DFT results

DFT (r2SCAN) run on monoclinic Cu2S3Si, at 300 K finished: heat-carrier mean free path (median) = 120 nm, median vg of heat-carrying phonons = 2.8 km s⁻¹, median τ of heat-carrying phonons = 36 ps
DFT (r2SCAN) run on BaCuF4 in Cmc21, at 300 K finished: heat-carrier mean free path (median) = 7.8 nm, median vg of heat-carrying phonons = 2.1 km s⁻¹, median τ of heat-carrying phonons = 3.1 ps
DFT (r2SCAN) run on trigonal Bi2O6Sr in P-31m, at 600 K finished: heat-carrier mean free path (median) = 18 nm, median vg of heat-carrying phonons = 2.2 km s⁻¹, median τ of heat-carrying phonons = 7.4 ps
DFT (r2SCAN) run on tetragonal O5Se2Ti2Y2 in I4/mmm, at 300 K finished: heat-carrier mean free path (median) = 14 nm, median vg of heat-carrying phonons = 2.9 km s⁻¹, median τ of heat-carrying phonons = 4.6 ps
r2SCAN+U run on rhombohedral AsFeMg2O6 in R3, at 600 K finished: heat-carrier mean free path (median) = 19 nm, median vg of heat-carrying phonons = 4.4 km s⁻¹, median τ of heat-carrying phonons = 3.8 ps
DFT (r2SCAN) run on triclinic Ca2O10Si2SnTi in P-1, at 300 K finished: heat-carrier mean free path (median) = 6.8 nm, median vg of heat-carrying phonons = 3.3 km s⁻¹, median τ of heat-carrying phonons = 2.0 ps
r2SCAN+rVV10 run on rhombohedral MgMnSe2 in R3m, at 300 K finished: heat-carrier mean free path (median) = 120 nm, median vg of heat-carrying phonons = 2.2 km s⁻¹, median τ of heat-carrying phonons = 58 ps
DFT (r2SCAN) run on monoclinic MnSe4TiV in Cm, at 300 K finished: heat-carrier mean free path (median) = 20 nm, median vg of heat-carrying phonons = 2.4 km s⁻¹, median τ of heat-carrying phonons = 7.8 ps
r2SCAN+U run on Ba3Nb2MoO9 in P-3m1, at 600 K finished: heat-carrier mean free path (median) = 13 nm, median vg of heat-carrying phonons = 3.1 km s⁻¹, median τ of heat-carrying phonons = 4.4 ps
DFT (r2SCAN) run on monoclinic Mg2Na3O16P5 in P2/c, at 300 K finished: heat-carrier mean free path (median) = 9.8 nm, median vg of heat-carrying phonons = 2.6 km s⁻¹, median τ of heat-carrying phonons = 3.4 ps
DFT (r2SCAN) run on monoclinic BeS2Zn in Cm, at 300 K finished: heat-carrier mean free path (median) = 210 nm, median vg of heat-carrying phonons = 3.4 km s⁻¹, median τ of heat-carrying phonons = 58 ps
r2SCAN+rVV10 run on InAsS4 in I-4, at 300 K finished: heat-carrier mean free path (median) = 33 nm, median vg of heat-carrying phonons = 1.9 km s⁻¹, median τ of heat-carrying phonons = 15 ps
DFT (r2SCAN) run on orthorhombic Al6Fe in Cmcm, at 600 K finished: heat-carrier mean free path (median) = 3.8 nm, median vg of heat-carrying phonons = 3.7 km s⁻¹, median τ of heat-carrying phonons = 0.99 ps
r2SCAN+rVV10 run on Ba2SnSb2 in Cmc21, at 300 K finished: heat-carrier mean free path (median) = 19 nm, median vg of heat-carrying phonons = 1.5 km s⁻¹, median τ of heat-carrying phonons = 12 ps
r2SCAN+rVV10 run on Tl2PtCl6 in Fm-3m, at 300 K finished: heat-carrier mean free path (median) = 8.5 nm, median vg of heat-carrying phonons = 1.3 km s⁻¹, median τ of heat-carrying phonons = 5.7 ps
r2SCAN+U run on monoclinic BaNiNpO6 in C2, at 300 K finished: heat-carrier mean free path (median) = 18 nm, median vg of heat-carrying phonons = 2.2 km s⁻¹, median τ of heat-carrying phonons = 7.9 ps
r2SCAN+rVV10 run on orthorhombic AsBa2MgSb in Cmc21, at 600 K finished: heat-carrier mean free path (median) = 13 nm, median vg of heat-carrying phonons = 1.8 km s⁻¹, median τ of heat-carrying phonons = 6.2 ps
DFT (r2SCAN) run on L12 scandium trialuminide, at 300 K finished: heat-carrier mean free path (median) = 34 nm, median vg of heat-carrying phonons = 3.6 km s⁻¹, median τ of heat-carrying phonons = 10 ps
DFT (r2SCAN) run on triclinic AgO5PPd in P-1, at 300 K finished: heat-carrier mean free path (median) = 5.4 nm, median vg of heat-carrying phonons = 2.1 km s⁻¹, median τ of heat-carrying phonons = 2.7 ps
r2SCAN+rVV10 run on monoclinic MgSe3Zr in P21/m, at 300 K finished: heat-carrier mean free path (median) = 25 nm, median vg of heat-carrying phonons = 2.1 km s⁻¹, median τ of heat-carrying phonons = 11 ps
DFT (r2SCAN) run on tetragonal B2S2Se in I41md, at 600 K finished: heat-carrier mean free path (median) = 55 nm, median vg of heat-carrying phonons = 3.4 km s⁻¹, median τ of heat-carrying phonons = 16 ps
r2SCAN+U run on monoclinic Ga2InMoO6 in C2/c, at 600 K finished: heat-carrier mean free path (median) = 71 nm, median vg of heat-carrying phonons = 3.1 km s⁻¹, median τ of heat-carrying phonons = 18 ps
DFT (r2SCAN) run on orthorhombic copper zinc silicon sulfide (Cu2ZnSiS4) in Pmn21, at 600 K finished: heat-carrier mean free path (median) = 86 nm, median vg of heat-carrying phonons = 2.7 km s⁻¹, median τ of heat-carrying phonons = 25 ps
DFT (r2SCAN) run on monoclinic OsSSb in P21/c, at 600 K finished: heat-carrier mean free path (median) = 59 nm, median vg of heat-carrying phonons = 2.9 km s⁻¹, median τ of heat-carrying phonons = 20 ps